* tetragonal Y2AgZn7 [P-4m2, #115]: DFT-r2SCAN yttrium 4d density of states at the Fermi energy per eV per yttrium atom 1.27, silver 4d density of states at the Fermi energy per eV per silver atom 0.053, zinc 3d density of states at the Fermi energy per eV per zinc atom 0.010
* tetragonal BaAuBi [I41md, #109]: r2SCAN+rVV10 barium 5d density of states at the Fermi energy per eV per barium atom 0.095, gold 5d density of states at the Fermi energy per eV per gold atom 0.041, bismuth 6s density of states at the Fermi energy per eV per bismuth atom 0.007, bismuth 6p density of states at the Fermi energy per eV per bismuth atom 0.18
* YScPdAg [P4mm]: DFT-r2SCAN yttrium 4d density of states at the Fermi energy per eV per yttrium atom 0.94, scandium 3d density of states at the Fermi energy per eV per scandium atom 0.94, palladium 4d density of states at the Fermi energy per eV per palladium atom 0.21, silver 4d density of states at the Fermi energy per eV per silver atom 0.077
* LaBi [Fm-3m]: r2SCAN+rVV10 lanthanum 5d density of states at the Fermi energy per eV per lanthanum atom 0.070, lanthanum 4f density of states at the Fermi energy per eV per lanthanum atom 0.020, bismuth 6s density of states at the Fermi energy per eV per bismuth atom 0.00, bismuth 6p density of states at the Fermi energy per eV per bismuth atom 0.063
* tetragonal Cu3GeSe4 [I-42m, #121]: DFT-r2SCAN copper 3d density of states at the Fermi energy per eV per copper atom 0.56, germanium 4s density of states at the Fermi energy per eV per germanium atom 0.012, germanium 4p density of states at the Fermi energy per eV per germanium atom 0.047, selenium 4p density of states at the Fermi energy per eV per selenium atom 0.57
* tetragonal La2InBi4 [P-4m2, #115]: r2SCAN+rVV10 lanthanum 5d density of states at the Fermi energy per eV per lanthanum atom 0.34, lanthanum 4f density of states at the Fermi energy per eV per lanthanum atom 0.062, indium 5s density of states at the Fermi energy per eV per indium atom 0.11, indium 5p density of states at the Fermi energy per eV per indium atom 0.079, bismuth 6s density of states at the Fermi energy per eV per bismuth atom 0.021, bismuth 6p density of states at the Fermi energy per eV per bismuth atom 0.17
* hexagonal Hf3Rh2Al3 [P-62m, #189]: DFT-r2SCAN hafnium 5d density of states at the Fermi energy per eV per hafnium atom 0.48, rhodium 4d density of states at the Fermi energy per eV per rhodium atom 0.30, aluminum 3p density of states at the Fermi energy per eV per aluminum atom 0.25
* NbVB4 [Immm]: DFT-r2SCAN niobium 4d density of states at the Fermi energy per eV per niobium atom 0.42, vanadium 3d density of states at the Fermi energy per eV per vanadium atom 0.98, boron 2p density of states at the Fermi energy per eV per boron atom 0.067
* stannite-type Cu2HgSnSe4: DFT-r2SCAN copper 3d density of states at the Fermi energy per eV per copper atom 0.014, mercury 5d density of states at the Fermi energy per eV per mercury atom 0.001, tin 5s density of states at the Fermi energy per eV per tin atom 0.00, tin 5p density of states at the Fermi energy per eV per tin atom 0.00, selenium 4p density of states at the Fermi energy per eV per selenium atom 0.009
* monoclinic Sr6Ag2S [P21/c, #14]: DFT-r2SCAN strontium 4d density of states at the Fermi energy per eV per strontium atom 0.75, silver 4d density of states at the Fermi energy per eV per silver atom 0.023, sulfur 3p density of states at the Fermi energy per eV per sulfur atom 0.075
* tetragonal Pd4CuSb2 [P4/mmm, #123]: DFT-r2SCAN palladium 4d density of states at the Fermi energy per eV per palladium atom 0.33, copper 3d density of states at the Fermi energy per eV per copper atom 0.13, antimony 5s density of states at the Fermi energy per eV per antimony atom 0.088, antimony 5p density of states at the Fermi energy per eV per antimony atom 0.57
* monoclinic La2ScSb3 [C2/m, #12]: r2SCAN+rVV10 lanthanum 5d density of states at the Fermi energy per eV per lanthanum atom 0.13, lanthanum 4f density of states at the Fermi energy per eV per lanthanum atom 0.028, scandium 3d density of states at the Fermi energy per eV per scandium atom 0.099, antimony 5s density of states at the Fermi energy per eV per antimony atom 0.00, antimony 5p density of states at the Fermi energy per eV per antimony atom 0.088